Within r2SCAN molecular dynamics, the recoil ejection of AlF from the surface of initially bare Al(100), then modified (added F: 12.6 per nm²) (kick along the outward normal to the group AlF as a whole with ligands that it shared with its neighbours, which has 5 Al-F, 2 Al-Al and 1 F-Al bonds to the surface and whose Al lies 1.16 Å below the highest atom, 1.27 nm² cell at 0 K) (remark: not checked against measurements) is found to have an outward kinetic energy left to the AlF once it has escaped (estimated after a recoil of 13.35 eV) of 0.18 eV and an outward kinetic energy left to the AlF once it has escaped (estimated after a recoil of 13.88 eV) of 1.84 eV.